First-principles data

RhSi2 (space group Fm-3m) / DFT-HSE06 (remark: without LO-TO splitting) / highest-frequency Γ mode without LO–TO splitting 291 cm⁻¹